BiSbO3 [R3c, rhombohedral] by HSE06 -> E_form -1.1 eV per atom
iron dioxide [C2/m, monoclinic] by r²SCAN+U -> E_form -1.2 eV per atom
Pb7Mn2Si6O21 [P-1] by r²SCAN -> E_form -2.3 eV per atom
nickel(II) sulfide [P2_13, cubic] by PBEsol -> E_form -0.4 eV per atom; vs expt.: NiS (millerite, R3m): formation enthalpy -84.868 kJ/mol (298.15 K)
AgBe2AlTe4 [I-4, tetragonal] by r²SCAN+rVV10 -> E_form -0.4 eV per atom
NiCu3 [Pm-3m] by r²SCAN -> E_form 0.0 eV per atom
GdAlWO6 [Pna2_1, orthorhombic] by r²SCAN -> E_form -3.1 eV per atom
VMnCo2Sb2 [P-4m2, tetragonal] by r²SCAN -> E_form -0.2 eV per atom
Ti4In2B2C [R-3m, rhombohedral] by r²SCAN -> E_form -0.8 eV per atom
chalcopyrite cadmium silicon arsenide by HSE06 -> E_form -0.2 eV per atom; vs expt.: formation enthalpy -74.5 kJ/mol
Na2CuVO4 [Pmn21] by HSE06 -> E_form -1.9 eV per atom
YNbN2 [P6_3/mmc, hexagonal] by r²SCAN -> E_form -1.6 eV per atom